1. amorphous Si₃₆O₇₅H₆ cell representing SiO₂ with one OH per six silicon atoms, reaction Si-O + H2O → Si-OH + H-O of one molecule with one Si-O bond, breaking one 1.64 Å bond, chosen for its low saddle-point energy, between an attacked Si with 4 O ligands and a leaving O linking 2 Si at an angle of 120°: PBE0-D3(BJ) on r2SCAN+rVV10 geometries (remark: barely checked against measurements; the glass is a bond-switching model; probably about 0.2 eV too low, to judge by coupled cluster on molecules) transition-state energy (relative to the free gas and the empty glass) 0.39 eV, activation barrier (from the molecule's lowest state beside the bond) 0.88 eV
2. β-Si3N4(0001) with 6.0 OH and 6.0 NH per nm², etch step (*N)2(*NH)Si(OH) + HF(g) → (*N)(*NH)SiF(OH) + *NH (HF breaking the Si-N back bond (to *N), with a neighbouring group of the surface as the proton's relay), 1.50 nm² cell: transition-state theory on rev-vdW-DF2//r2SCAN+rVV10 (remark: r2SCAN+rVV10 missed its lab check on barriers; the surface is metastable, as it has a lower form) log10 of the rate of crossing the barrier in s⁻¹ (from the gas at 1 Torr, per free site, 25 °C) -12.1, log10 of the rate of crossing the barrier in s⁻¹ (from the gas at 1 Torr, per free site, 250 °C) -5.9, log10 of the rate of crossing the barrier in s⁻¹ (from the gas at 1 Torr, per free site, 600 °C) -2.6, log10 of the rate constant of crossing the barrier in s⁻¹ (from the adsorbed state, 25 °C) -10.5, log10 of the rate constant of crossing the barrier in s⁻¹ (from the adsorbed state, 250 °C) -0.7, log10 of the rate constant of crossing the barrier in s⁻¹ (from the adsorbed state, 600 °C) 4.6
3. α-germanium monotelluride, K interstitial defect: DD-RSH-CAM (remark: the carriers may be the host's own; a lower state may be missing; the guest may have taken a host atom's site; a further charge may be stable; this method missed its lab check) only stable charge 1 e
4. Co(0001) with adsorbed BH₃: RPBE//rev-vdW-DF2 (remark: the same calculation in rev-vdW-DF2 missed its lab check on binding energies) harmonic free energy of adsorption at 10 Pa (200 °C) -0.48 eV, harmonic free energy of adsorption at 10 Pa (300 °C) -0.23 eV, harmonic free energy of adsorption at 10 Pa (400 °C) 0.02 eV
5. the gas-phase ion-pair formation e⁻ + Si(nBu)Cl3 → Si(nBu)Cl2⁺ + Cl⁻ + e⁻: B2GP-PLYP-D3(BJ)//ωB97X-D3(BJ) (remark: not checked against measurements) thermochemical threshold energy at 0 K 7.98 eV
6. the aqueous equilibrium [Ce(H2O)8]³⁺ + F⁻ ⇌ [CeF(H2O)7]²⁺ + H2O: PBE0-D3(BJ)/SMD//B3LYP-D4 with 12 explicit outer waters (remark: the same calculation in ωB97M-V/SMD missed its lab check; the method's mean absolute error on like measurements is 2.2 log units; a structure keeps a stray imaginary mode) log10 of the binding constant at 25 °C 3.0
7. yttrium-doped wurtzite AlN (41.7% of cation sites), zero external stress, random alloy modelled by one Al₂₈Y₂₀N₄₈ SQS, no domain walls: LDA (remark: not checked against measurements) elastic constant C11 232 GPa, elastic constant C12 131 GPa, elastic constant C13 127 GPa, elastic constant C33 187 GPa, elastic constant C44 70 GPa
8. SiMe3(NMe2) adsorbed on Ru(0001), with a full layer of H in fcc hollows, molecular adsorbate, areal density 0.99 nm⁻²: rev-vdW-DF2 (remark: not checked against measurements) adsorption energy (negative if bound) -0.62 eV
9. an extra Be atom in amorphous Ti42C17N41, relaxed from the largest voids, mean over sites: r2SCAN (remark: not checked against measurements; a learned potential made the glass) solution energy (against bulk Be) -0.56 eV
10. hydroxylated monoclinic HfO2(-111), with 2.3 terminal OH and 2.3 bridging OH per nm², surface Hf atom (bonded to 6 O, and to F of the adsorbate; 1.7 Å below the adsorbate-free surface's top heavy atom; Hf-O 2.12 to 2.26 Å, Hf-adsorbate F 1.97 Å; one of 2 alike) beside reacted NF3 (split into FN (on O) and 2 × F (on Hf)), coverage 0.76 per nm²: r2SCAN ΔSCF on r2SCAN+rVV10 geometries (remark: its lab check passed, but had no case like this; its calibration, in a metal, may not carry over; other products may be lower; less sure for a transition metal in a compound) core-level Hf 4f7/2 binding energy (from the vacuum level of the adsorbate-free surface, calibrated to one measured line) 21.37 eV
11. dissociation of adsorbed RhCl(PF₃)₂ into adsorbed Rh(PF₃)₂ and Cl on H-precovered Rh(111) (5.1 H atoms per nm²), slab cell with a surface area of 1.57 nm²: RPBE//rev-vdW-DF2 (remark: the top lies below the separated reactants or products) energy of the transition state relative to the gas-phase reactant -1.44 eV, energy of the transition state less that on the clean surface, both relative to the gas 0.17 eV
12. a free-standing (110) film of 7 cation layers cut from rock salt (Fm-3m) GaN, bare: HSE06 on r2SCAN+rVV10 geometries (remark: not checked against measurements; unsure, as the film's gap is nearly or fully closed in r2SCAN+rVV10; it may have no barrier to the lower form; only metastable) surface energy (mean of both faces) 2.10 J/m², energy relative to the bulk wurtzite (P63mc) phase 1438.6 meV per cation
13. amorphous InGaZnO4, O atom (neighbours Ga at 1.85 Å (which has 4 O), Zn at 1.94 Å (4 O), Ga at 1.95 Å (5 O)), defect-free, quenched sample 8: LAK ΔSCF on r2SCAN geometries (remark: not checked against measurements; a learned potential made the glass) core-level O 1s binding-energy shift (relative to its element's mean in the defect-free film) -0.45 eV
14. amorphous In-Ga-O with In:Ga = 1:5, O atom (bonded to 1 In and 2 Ga at 1.85 to 2.10 Å), quenched structure 2, no defects: r2SCAN (remark: such values missed their lab check; a learned potential made the glass) quadrupole coupling C_Q of ¹⁷O 4.74 MHz, field-gradient asymmetry η 0.19
15. clean Mo(110) surface, reaction Hf(NMe2)4 → C8H23HfN4* + H* (by C-H scission; Hf(NMe2)4 = tetrakis(dimethylamido)hafnium) at a full inhibitor layer of butanethiol (bound by BuSH → C4H9S* + ½ H2; 5.9 per nm²), less one molecule per cell,, supercell area 1.54 nm², p_gas = 10 Pa: transition-state theory on optB88-vdW//r2SCAN+rVV10 (remark: not checked against measurements; a higher saddle may lie on the way; a product has no bond to the surface, and might desorb; an unconfirmed saddle; with estimated vibrations) log10 of the net rate per site in s⁻¹, ignoring competing reactions (150 °C) -25.5, log10 of the net rate per site in s⁻¹, ignoring competing reactions (250 °C) -21.8, log10 of the net rate per site in s⁻¹, ignoring competing reactions (350 °C) -19.3
16. heavily N-doped 4H-SiC (P6_3mc) with 6.25% substitution on the C sublattice (3.0×10²¹ cm⁻³), charge-neutral periodic doping, quasicubic site bonded to 4 silicon atoms, cell fixed to the undoped r2SCAN lattice, dopant site symmetry 3m, no spin-orbit interaction: LAK on r2SCAN geometries (remark: not checked against measurements; another form is close in energy, and other methods may prefer it) Fermi level above the conduction band edge (undoped host with as many electrons in jellium) 0.541 eV